formula  symmetry  system  functional  remark  result
Pb2Mg2SnSe5  R3m, No. 160  -  PBEsol  doubtful: the gap is so narrow that the bands may be inverted  hole effective mass (harmonic mean over directions) 0.185 mₑ
rhombohedral LaAlO3  R-3c  +3.6% shear strain between [1-100] and [11-20]  PBEsol+D3(BJ)  doubtful  hole effective mass (harmonic mean over directions) 1.450 mₑ
C4H4TlI3N2  P-1  +1.5% uniaxial strain along [010]  HSE06+D3(BJ)  doubtful  hole effective mass (harmonic mean over directions) 2.411 mₑ
Ge2H12Al2N2  P21/c, No. 14  -  LDA  -  hole effective mass (harmonic mean over directions) 1.384 mₑ
RbHg2GaTe4  I222, No. 23  at the lattice parameters of RbHg2InTe4  rSCAN  doubtful  hole effective mass (harmonic mean over directions) 1.252 mₑ
MgNa2SnS4  I-4, No. 82  at the lattice parameters of MgNa2SnSe4  MGGAC  -  hole effective mass (harmonic mean over directions) 1.010 mₑ
GaScO3  R3m, No. 160  -  PBEsol  -  hole effective mass (harmonic mean over directions) 0.650 mₑ
C3ClN  P21/m  at 3 GPa  HLE16  doubtful  hole effective mass (harmonic mean over directions) 1.785 mₑ
Mg2HfO4  C2/m  -  mTASK  -  hole effective mass (harmonic mean over directions) 0.946 mₑ; median of the optical transition energies 12.68 eV
defect chalcopyrite CdAl2S4  I-4  -  LDA  doubtful  hole effective mass (harmonic mean over directions) 1.922 mₑ
InAlSe2  I-42d  -  r2SCAN  -  hole effective mass (harmonic mean over directions) 0.487 mₑ
Ba2ScAuO6  Fm-3m, No. 225  -  MS-PBEl  -  hole effective mass (harmonic mean over directions) 3.002 mₑ